Computed values

| Compound | Space group | System | Theory | Remark | Result |
|---|---|---|---|---|---|
| tetragonal (P42/nmc) Hf0.5Zr0.5O2 doped with 6.25 at.% Ce (cation basis) | - | in-plane cell vectors of the polar phase's (111) plane scaled by 0% biaxial strain, own orientation of lowest energy, one special quasi-random Hf15Zr15Ce2O64 cell | r2SCAN+rVV10 | this method missed its lab check; functionals disagree widely | mean static permittivity (at fixed strain) 60.8; static permittivity normal to the film (at fixed strain, with its fourfold axis at about 55° to the film's normal) 66.0; lowest principal static permittivity (at fixed strain) 19.0; middle principal static permittivity (at fixed strain) 71.2; highest principal static permittivity (at fixed strain) 92.2 |
| the reaction MoBr3* → MoBr2* + Br* on Mo(110) | - | - | harmonic transition-state theory on optB88-vdW//rev-vdW-DF2 | the same calculation in rev-vdW-DF2 missed its lab check on barriers; no saddle, as the path falls straight to the products; a reactant or product has no intact minimum; further bonds break past the saddle | log10 of the backward rate constant in s⁻¹ (300 °C, per site at unit coverages) 7.4 |
| As–Ba pair (neutral atoms, isolated) | - | lowest-energy state found, with respect to the isolated atoms | scalar-relativistic r2SCAN | not checked against measurements | interaction energy (0.3 Å apart) 10709.2 eV; interaction energy (0.35 Å apart) 7277.6 eV; interaction energy (0.4 Å apart) 5033.8 eV; interaction energy (0.45 Å apart) 3544.4 eV; interaction energy (0.5 Å apart) 2583.9 eV; interaction energy (0.6 Å apart) 1473.5 eV |
| the aqueous oxidation of the Si-Si bond of SiH2(SiH3)-SiH3 (a cluster model of silicon) by HOCl | - | 3 further explicit waters, etchant at 1 mol/L, one-step oxidation | r2SCAN-D4/SMD//B3LYP-D4 | this method missed its lab check; the change with temperature is unreliable | log10 of the Eyring rate per bond in s⁻¹ (80 °C, 1 mol/L of etchant) 0.8 |
| amorphous Ga-Zn oxide (Ga:Zn = 2:1) | - | Zn atom (bonded to 4 O; 3.95 Å from the defect) at an O vacancy holding one H (charge +1; as H on metal; the missing O was bonded to 3 Ga; nearest metals Ga at 1.8 Å, Ga at 2.0 Å, Ga at 2.3 Å, Ga at 3.3 Å and Zn at 3.4 Å) | r2SCAN | not checked against measurements; a learned potential made the glass; without the cell's charged background, about 0.2 eV higher per unit of positive charge; with the core hole its sign may differ | initial-state Zn 1s binding-energy shift (relative to its element's mean in the defect-free film) 0.13 eV; initial-state Zn 1s binding-energy shift (relative to the same atom without the defect) 0.00 eV |
| polar orthorhombic (Pca21) HfO2 with La on 12.5% of the cation sites and compensating vacancies on 3.12% of the O sites, with the dopants clustered on neighbouring sites | - | stress-free, Hf28La4O62 cell | r2SCAN+rVV10 | the polar phase is strongly distorted | volume per cation site 34.66 Å³; mean polar displacement of the anions from their fluorite sites 0.216 Å |
| 3C-CSi | F-43m, #216 | silver atom occupying a silicon lattice site, atoms exchanged with reservoirs of the pure elements | r2SCAN with HSE06 band edges | not converged with the cell's size; not checked against measurements | formation energy with Fermi level in mid gap 6.74 eV; most stable charge with Fermi level in mid gap 0.00 e |
| zinc blende AsGa | F-43m, #216 | hydrogen interstitial, defects of charge -1 at 1 × 10²⁰ cm⁻³, no scattering by free electrons or holes | r2SCAN + T-matrix and Boltzmann transport | this method missed its lab check on dopants that give free carriers; the defect's scattering is probably a little low | reduction of the lattice thermal conductivity at 300 K 44 %; added thermal resistivity at 300 K 19 m K/kW |
| amorphous Al2O3 with 7.2 OH per nm² | - | reaction Mo(CO)6 → Mo(CO)5* + CO at a full inhibitor layer of iodoethane (bound by EtI + H* → C2H5* + HI; 4.5 per nm²), less one molecule per cell,, 1.11 nm² cell | rev-vdW-DF2//r2SCAN+rVV10 | not checked against measurements; an unconfirmed saddle; one patch of a glass that a learned potential made; the slab has a lower form | transition-state energy (relative to the separated reactants) 0.94 eV; activation barrier (from the adsorbed state) 1.40 eV |
| amorphous In-Ga-Zn oxide (In:Ga:Zn = 2:1:2) | - | O atom (bonded to 3 Zn; 3.18 Å from the defect) at interstitial H (charge -1; as H on metal; nearest metals In at 1.9 Å, In at 2.0 Å, Zn at 3.1 Å, Zn at 3.2 Å and In at 3.3 Å) | r2SCAN | not checked against measurements; a learned potential made the glass; the structure isn't a minimum in HSE06; usually not the lowest form at this charge; without the cell's charged background, about 0.2 eV higher per unit of positive charge; with the core hole its sign may differ | initial-state O 1s binding-energy shift (relative to its element's mean in the defect-free film) -0.38 eV; initial-state O 1s binding-energy shift (relative to the same atom without the defect) 0.00 eV |
| bare (110) face of InP | - | reaction Sb (adatom) + P (top layer) → Sb (top layer) + P (adatom) (incorporation of an adatom), in-plane supercell area of 1.47 nm² | RPBE//r2SCAN+rVV10 | not checked against measurements; includes a rearrangement of the surface | incorporation energy (negative if favourable) 0.36 eV |
| low-density amorphous InGaZnO4 (4.75 g/cm³) | - | O atom (bonded to 2 In and 2 Zn; 3.30 Å from the defect) at an O vacancy (charge +2; the missing O was bonded to 3 In and 1 Ga; nearest metals In at 2.0 Å, Ga at 2.2 Å, In at 2.4 Å, In at 2.8 Å and Zn at 3.5 Å) | r2SCAN | not checked against measurements; a learned potential made the glass; without the cell's charged background, about 0.2 eV higher per unit of positive charge; with the core hole its sign may differ | initial-state O 1s binding-energy shift (relative to its element's mean in the defect-free film) -0.08 eV; initial-state O 1s binding-energy shift (relative to the same atom without the defect) -0.27 eV |
| RP-type layered perovskite Sr4Ti3O10 | - | stress-free, space group Cmce, the ideal Ruddlesden-Popper cell's axes a ≤ b | r2SCAN+rVV10 | this method missed its lab check; the soft mode is very sensitive to the pseudopotentials; its symmetry isn't settled | soft-mode frequency along a 72 cm-1; soft-mode frequency along b 72 cm-1; soft-mode frequency along c 181 cm-1; soft-mode share of the ionic permittivity along a 0.25; soft-mode share of the ionic permittivity along b 0.25; soft-mode share of the ionic permittivity along c 0.30 |
| Ge-terminated Si(001)-(2×1), clean apart from the reaction site, with Ge as the top atomic layer | - | reaction BCl* → B* + Cl* (decomposition of an adsorbed fragment; the group's Cl moves to a surface Ge atom that is three or more bonds from its site) bridging neighbouring atoms of two dimers in one row (Ge and Ge), A = 2.36 nm² per surface cell | RPBE//r2SCAN+rVV10 | not checked against measurements; the surface rearranged as it relaxed | reaction energy 0.80 eV; reaction energy (to the product, at the best site found) 0.55 eV |
| adlayer of COD on Ru(0001) | - | 1.02 nm² cell, cod: 1,5-cyclooctadiene | rev-vdW-DF2 | - | work function (3.9 per nm²) 3.58 eV; mean Bader charge per adsorbate (3.9 per nm²) -0.31 e |
| polar orthorhombic (Pca21) HfO2 with Al on 12.5% of the cation sites and compensating vacancies on 3.12% of the O sites | - | (001) film, 0% biaxial strain, Hf28Al4O62 SQS cell, single domain, axis 1 = long axis, axis 3 ∥ P (fluorite reference) | r2SCAN | not checked against measurements; a more distorted form of the stress-free polar phase is lower | elastic constant C11 247 GPa; elastic constant C22 372 GPa; elastic constant C33 341 GPa; elastic constant C23 122 GPa; elastic constant C13 53 GPa; elastic constant C12 110 GPa |